r²SCAN+rVV10 run on (001)-oriented polar orthorhombic Hf0.5Zr0.5O2 (space group Pca2_1) between short-circuited (110)-oriented molybdenum electrodes, thickness 8 cation planes, ordered alloy, bcc Mo electrodes strained onto the film, abrupt single-domain, P with respect to cubic fluorite, top interface with its first electrode layer replaced by Al, P directed away from the top (remark: not checked against measurements; an electrode reconstructed) finished: out-of-plane polarization in the film's middle as a share of the bulk's = 103 %
r²SCAN+rVV10 run on a shorted capacitor of wurtzite Al0.67Sc0.33N (0001) between Ti-ended TiN(111) electrodes, 8 cation planes thick, ordered alloy with zigzag chains of the rarer cation, rock-salt TiN strained to fit the film, single domain, with Al in place of the metal of the electrode's first plane at its top interface, polarized toward the top interface (remark: not checked against measurements; the electrode is strained by up to 5.6%) finished: out-of-plane polarization in the film's middle as a share of the bulk's = 105 %
r²SCAN+rVV10 run on (0001)-oriented wurtzite Zn0.67Mg0.33O between short-circuited carbon-terminated TiC(111) electrodes, monodomain ordered-alloy slab of 8 cation planes, minority cations forming zigzag chains, NaCl-structure TiC strained to be commensurate with the slab (remark: not checked against measurements; the electrode is strained by up to 6.1%; an electrode reconstructed; an interface reacted) finished: out-of-plane polarization in the film's middle as a share of the bulk's = 95 %
r²SCAN+rVV10 run on MFM capacitor at V = 0 (film: Pca21 Hf0.5Zr0.5O2 (001), both electrodes: TiN (111) with Ti termination), 8 cation planes thick, ordered alloy, rock-salt TiN strained to fit the film, single domain, polarization counted from cubic fluorite, with Al in place of all the outermost cations and 1/2 O removed for each outermost cation at its top interface, polarized toward the top interface (remark: not checked against measurements; an interface reacted) finished: out-of-plane polarization in the film's middle as a share of the bulk's = 93 %